Simulation summary

DFT-PBEsol predicts that KAg₃F₆ [Cmmm] has an atomic volume of 16.3 A^3/atom.
DFT-r2SCAN gives Pd₂NiAu [R3̄m] an atomic volume of 14.8 A^3/atom.
PET-OMat-S (machine-learned potential) predicts that Cd₃Pb₂Sn₃S₈ [Pmm2] has an atomic volume of 24.5 A^3/atom.
DFT-HSE06 predicts that Sc₂IrPt₃ [R3̄m] has an atomic volume of 17.1 A^3/atom.